DFT results

According to r²SCAN, an O atom (bonded to 1 In and 2 Ga; 2.42 Å from the defect) at interstitial H (charge +1; as a hydroxyl; nearest metals Ga at 2.5 Å, In at 2.6 Å, Ga at 2.7 Å, Ga at 2.8 Å and In at 3.2 Å) in a-In-Ga-O (cation ratio In:Ga = 1:2) (remark: not checked against measurements; a learned potential made the glass; without the cell's charged background, about 0.2 eV higher per unit of positive charge; with the core hole its sign may differ) has an initial-state O 1s binding-energy shift (relative to its element's mean in the defect-free film) of 0.18 eV and an initial-state O 1s binding-energy shift (relative to the same atom without the defect) of 0.23 eV.

According to r²SCAN, an O atom (bonded to 4 Zn; 2.86 Å from the defect) at interstitial H (charge -1; as H on metal; nearest metals Zn at 1.6 Å, In at 2.6 Å, Zn at 2.7 Å, Ga at 3.1 Å and Zn at 3.1 Å) in amorphous phase of In-Ga-Zn-O with 5:1:6 cation stoichiometry (remark: not checked against measurements; a learned potential made the glass; usually not the lowest form at this charge; includes a lasting rearrangement of the glass; without the cell's charged background, about 0.2 eV higher per unit of positive charge; with the core hole its sign may differ) has an initial-state O 1s binding-energy shift (relative to its element's mean in the defect-free film) of 0.08 eV and an initial-state O 1s binding-energy shift (relative to the same atom without the defect) of 0.13 eV.

According to r²SCAN, an O atom (bonded to 3 In and 1 Zn; to 3 In and 1 Ga without the defect; 2.69 Å from the defect) at an O vacancy holding one H (charge +1; as H on metal; the missing O was bonded to 1 In, 2 Ga and 1 Zn; nearest metals Ga at 1.8 Å, Zn at 1.8 Å, In at 2.2 Å, Ga at 2.9 Å and In at 3.7 Å) in amorphous In-Ga-Zn oxide (In:Ga:Zn = 2:1:1) (remark: not checked against measurements; a learned potential made the glass; without the cell's charged background, about 0.2 eV higher per unit of positive charge; with the core hole its sign may differ) has an initial-state O 1s binding-energy shift (relative to its element's mean in the defect-free film) of -0.47 eV and an initial-state O 1s binding-energy shift (relative to the same atom without the defect) of -0.46 eV.

According to r²SCAN, an O atom (neighbours Zn at 1.91 Å (which has 4 O), In at 2.09 Å (5 O), In at 2.10 Å (5 O); 1.72 Å from the defect) at an O vacancy (charge +2; the missing O was bonded to 3 In and 1 Zn; nearest metals Zn at 2.4 Å, In at 2.4 Å, In at 2.5 Å, In at 2.7 Å and In at 2.9 Å) in amorphous phase of In-Ga-Zn-O with 1:3:6 cation stoichiometry (remark: not checked against measurements; a learned potential made the glass; includes a lasting rearrangement of the glass; without the cell's charged background, about 0.2 eV higher per unit of positive charge; with the core hole its sign may differ) has an initial-state O 1s binding-energy shift (relative to its element's mean in the defect-free film) of -0.26 eV and an initial-state O 1s binding-energy shift (relative to the same atom without the defect) of -0.47 eV.

According to r²SCAN, an O atom (bonded to 3 Ga; 2.63 Å from the defect) at an O vacancy holding one H (charge -1; as H on metal; the missing O was bonded to 2 Ga and 1 Zn; nearest metals Ga at 1.6 Å, Zn at 1.7 Å, Ga at 1.9 Å, Ga at 2.9 Å and Zn at 3.4 Å) in amorphous phase of In-Ga-Zn-O with 1:3:2 cation stoichiometry (remark: not checked against measurements; a learned potential made the glass; it may ionize in a larger cell; metals trap two of the electrons, and in HSE06 such forms are almost never as stable as charge +1; without the cell's charged background, about 0.2 eV higher per unit of positive charge; with the core hole its sign may differ) has an initial-state O 1s binding-energy shift (relative to its element's mean in the defect-free film) of 0.21 eV and an initial-state O 1s binding-energy shift (relative to the same atom without the defect) of -0.41 eV.

According to r²SCAN, an O atom (bonded to 4 In; 3.41 Å from the defect) at an O vacancy with one H 2.6 Å away (charge -1; as H on metal; the missing O was bonded to 3 In; the metals nearest to the vacant site are In at 1.6 Å, In at 2.2 Å, In at 2.5 Å, In at 2.8 Å and Ga at 3.0 Å) in a-In-Ga-O (cation ratio In:Ga = 3:1) (remark: not checked against measurements; a learned potential made the glass; it may ionize in a larger cell; metals trap two of the electrons, and in HSE06 such forms are almost never as stable as charge +1; without the cell's charged background, about 0.2 eV higher per unit of positive charge; with the core hole its sign may differ) has an initial-state O 1s binding-energy shift (relative to its element's mean in the defect-free film) of 0.41 eV and an initial-state O 1s binding-energy shift (relative to the same atom without the defect) of 0.14 eV.

According to r²SCAN, an O atom (bonded to 2 In and 2 Zn; 2.78 Å from the defect) at an O vacancy (charge 0; the missing O was bonded to 5 Zn; nearest metals Zn at 1.7 Å, Zn at 1.8 Å, Zn at 2.0 Å, Zn at 2.1 Å and Zn at 2.5 Å) in a-In-Zn-O (cation ratio In:Zn = 1:2) (remark: not checked against measurements; a learned potential made the glass; it may ionize in a larger cell; with the core hole its sign may differ) has an initial-state O 1s binding-energy shift (relative to its element's mean in the defect-free film) of -0.07 eV and an initial-state O 1s binding-energy shift (relative to the same atom without the defect) of -0.15 eV.

According to r²SCAN, an O atom (bonded to 2 Ga and 1 Zn; 2.56 Å from the defect) at an O vacancy holding two H (charge 0; as two H on metals; the missing O was bonded to 2 In, 1 Ga and 1 Zn; nearest metals In at 2.0 Å, Ga at 2.3 Å, Zn at 2.6 Å, In at 2.6 Å and Zn at 3.5 Å) in low-density a-InGaZnO4 (ρ = 4.75 g/cm³) (remark: not checked against measurements; a learned potential made the glass; includes a lasting rearrangement of the glass; with the core hole its sign may differ) has an initial-state O 1s binding-energy shift (relative to its element's mean in the defect-free film) of 0.26 eV and an initial-state O 1s binding-energy shift (relative to the same atom without the defect) of 0.14 eV.

At the r²SCAN level, an O atom (bonded to 1 In and 2 Ga; 3.97 Å from the defect) at an O vacancy (charge +2; the missing O was bonded to 3 Ga; nearest metals Ga at 2.2 Å, Ga at 2.3 Å, Ga at 2.3 Å, Ga at 3.4 Å and In at 3.4 Å) in a-In-Ga-O (cation ratio In:Ga = 1:5) (remark: not checked against measurements; a learned potential made the glass; without the cell's charged background, about 0.2 eV higher per unit of positive charge; with the core hole its sign may differ) shows an initial-state O 1s binding-energy shift (relative to its element's mean in the defect-free film) of 0.24 eV and an initial-state O 1s binding-energy shift (relative to the same atom without the defect) of -0.07 eV.

At the r²SCAN level, an O atom (bonded to 1 Ga and 2 Zn; 3.92 Å from the defect) at interstitial H (charge -1; as a hydroxyl; nearest metals Zn at 2.4 Å, Ga at 2.5 Å, Ga at 2.6 Å, Zn at 2.6 Å and Ga at 2.9 Å) in a-Ga-Zn-O (cation ratio Ga:Zn = 1:1) (remark: not checked against measurements; a learned potential made the glass; metals trap two of the electrons; without the cell's charged background, about 0.2 eV higher per unit of positive charge; with the core hole its sign may differ) shows an initial-state O 1s binding-energy shift (relative to its element's mean in the defect-free film) of -0.34 eV and an initial-state O 1s binding-energy shift (relative to the same atom without the defect) of 0.15 eV.

At the r²SCAN level, an O atom (of a hydroxyl; neighbours Zn at 2.07 Å (which has 4 O), In at 2.13 Å (6 O), In at 2.19 Å (5 O); H at 0.998 Å; 1.0 Å from the defect) at interstitial H (charge +1; as a hydroxyl; nearest metals Zn at 2.4 Å, Zn at 2.4 Å, In at 2.5 Å, In at 2.6 Å and Ga at 2.7 Å) in amorphous phase of In-Ga-Zn-O with 2:1:2 cation stoichiometry (remark: not checked against measurements; a learned potential made the glass; without the cell's charged background, about 0.2 eV higher per unit of positive charge; with the core hole its sign may differ) shows an initial-state O 1s binding-energy shift (relative to its element's mean in the defect-free film) of 0.97 eV and an initial-state O 1s binding-energy shift (relative to the same atom without the defect) of 1.71 eV.

At the r²SCAN level, an O atom (bonded to 2 In and 2 Zn; 3.16 Å from the defect) at an O vacancy with one H 3.7 Å away (charge -1; as H on metal; the missing O was bonded to 3 In; the metals nearest to the vacant site are In at 1.9 Å, In at 2.0 Å, In at 2.4 Å, In at 2.7 Å and Zn at 4.0 Å) in a-In-Zn-O (cation ratio In:Zn = 5:1) (remark: not checked against measurements; a learned potential made the glass; the structure isn't a minimum in HSE06; it may ionize in a larger cell; metals trap two of the electrons, and in HSE06 such forms are almost never as stable as charge +1; without the cell's charged background, about 0.2 eV higher per unit of positive charge; with the core hole its sign may differ) shows an initial-state O 1s binding-energy shift (relative to its element's mean in the defect-free film) of 0.15 eV and an initial-state O 1s binding-energy shift (relative to the same atom without the defect) of -0.06 eV.